First-principles data

Task: estimate the PBEsol+D3 result for monoclinic Ba1 C1 F1(010) in C2/m (10.8 Å thick film) (remark: doubtful: it includes the strain energy of another functional's geometry).
Answer: surface energy per unit area 0.68 J/m²

Task: estimate the r²SCAN result for a neutral oxygen vacancy (V$_{\mathrm{O}}$) (next to 1 Te) in rhombohedral Ba2 Co1 La2 O12 Te2 in R-3 (simulation box of 38 atoms).
Answer: avg. 1NN radial relaxation around the defect (+ outward, − inward) -0.003 angstrom and greatest distance moved by any host atom 0.501 angstrom

Q: What does B3LYP give for a neutral oxygen vacancy (V$_{\mathrm{O}}$) (6-fold site) in orthorhombic Ba2 O5 Sc2 in Ima2 (simulation box of 36 atoms) (remark: doubtful: a hybrid seldom loses a moment, so this one has probably kept a false state from its start)?
A: The calculated width of the largest electronic gap close to E$_F$ is 2.558 eV, the total spin magnetic moment of the cell is 0.000 μ_B and the largest local magnetic moment (spin contribution) is 0.079 μ_B.

Q: What does LDA give for monoclinic Pb3 Se4 Sn1(010) in C2/m (6.4 Å thick film) (remark: doubtful: it includes the strain energy of another functional's geometry)?
A: The surface energy per unit area is 0.64 J/m².

Task: estimate the HSE result for a neutral oxygen vacancy (V$_{\mathrm{O}}$) (next to 1 Fe and 1 Ta) in trigonal Fe1 K3 O9 Ta2 in P-3m1 (30-atom supercell, referenced to the pure elements) (remark: doubtful: it includes the strain energy of another functional's geometry).
Answer: energy of formation -0.91 eV

Q: What does GGA-PBEsol give for a film, in (100) orientation, of Al2 In1 Zn2 (thickness ≈ 10 Å, indices referred to the ordered cell, Mg substituted for the outermost In)?
A: The average nearest-neighbor distance ⟨d$_{NN}$⟩ is 2.595 angstrom, the geometric thickness (center to center of the outermost atoms) is 8.081 angstrom and the separation between a replacement atom and the closest atom in the rest of the thin film is 2.817 angstrom.

Q: What does GGA-PBEsol give for hexagonal ordered CaMg$_{0.5}$Zn$_{1.5}$ in P6$_3$/mmc?
A: The DOS near E$_F$ (about ±0.4 eV) is 0.548 states/eV per atom.

Q: What does GGA-PBEsol give for orthorhombic As2 S1 Ti5(100) in Pbam (10.2 Å thick film)?
A: The work function φ is 3.74 eV.

Task: estimate the r²SCAN result for rhodium at the aluminum position (Rh$_{\mathrm{Al}}$) in gamma′-Pt$_3$Al (1-in-8 replacement).
Answer: lattice parameter a 3.894 angstrom, doped-site bond distance d$_{avg}$, averaged over the 12 nearest neighbours 2.764 angstrom and relative change in mean atomic volume 0.372 %

Task: estimate the vdW-DF3-opt1 result for the (100) surface of Ca2Pd2Au3 in C2/m (13.4 Å film).
Answer: calculated band gap 0.00 eV

Q: What does r²SCAN give for a neutral niobium antisite on the zirconium site (Nb$_{\mathrm{Zr}}$) in orthorhombic Mo1 Nb1 Zr1 in Imma (36-atom supercell, referenced to the pure elements)?
A: The energy of formation is 0.35 eV.

Q: What does HSE give for a neutral hafnium antisite on the niobium site (Hf$_{\mathrm{Nb}}$) (site 1 of 3) in rhombohedral C5 Hf1 Nb3 W1 in R3m (simulation box of 40 atoms)?
A: The DOS near E$_F$ (about ±0.4 eV) is 0.259 states/eV per atom.

Q: What does r²SCAN give for tetragonal Au1 Ir1 Ti4(101) in P4/mmm (11.6 Å thick film)?
A: The average nearest-neighbor distance ⟨d$_{NN}$⟩ is 2.683 angstrom, the slab thickness between the outermost nuclei is 10.65 angstrom and the minimum interatomic distance is 2.472 angstrom.

Q: What does rVV10 give for neutral interstitial molybdenum (Mo$_{\mathrm{i}}$) in monoclinic Cl2 Mo1 O2 in Cc (simulation box of 30 atoms)?
A: The total spin magnetic moment of the cell is 2 μ_B.

Q: What does GGA-PBEsol give for monoclinic C2 N3 Sc8 in C2/m?
A: The E$_{form}$ is -1.20 eV atom⁻¹.

Q: What does r²SCAN+D4 give for rhombohedral As2 Ga3 In1 P2 in R3m?
A: The calculated width of the largest electronic gap close to E$_F$ is 0.649 eV and the calculated energy of the lowest unoccupied state relative to the highest occupied state is 0.649 eV.